* beta-sodium metaaluminate: r2SCAN meta-GGA net magnetic moment μ 0.00 Bohr magnetons per atom
* ScLuTeO<sub>6</sub> (P312, #149): r2SCAN+rVV10 net magnetic moment μ 0.00 Bohr magnetons per atom
* boron monosulfide (BS) (I4/m, #87): r2SCAN+rVV10 calculated density 2.64 g cm⁻³, cohesive energy E<sub>c</sub> 5.14 eV atom⁻¹
* LuSBr (Pmmn, #59): optB86b-vdW net magnetic moment μ 0.00 Bohr magnetons per atom
* příbramite (copper antimony diselenide): r2SCAN+D4 minimum splitting between the top two valence bands near the VBM 0.00 eV, lowest hole effective mass in any crystal direction 1.48 m_0, hole effective mass in the heaviest direction 2.38 m_0, separation ΔE between the top valence band and the next lower band at the hole band edge 0.00 eV, mean conduction-band effective mass parallel to the layers 0.41 m_0
* TlTiSbO6 (P312): HSE06 hybrid DFT calculated minimum direct band gap 3.21 eV
* La4O5Te (P-3m1): a calculation of effective masses (r2SCAN on HSE06's structure, without spin-orbit coupling) (remark: or more) hole effective mass in the heaviest direction 50 m_0
* Al<sub>2</sub>DyLa<sub>5</sub> (Amm2, #38): r2SCAN meta-GGA calculated density 6.26 g cm⁻³, formation energy with respect to competing phases 20 meV atom⁻¹, D(E<sub>F</sub>) 1.14 per eV per atom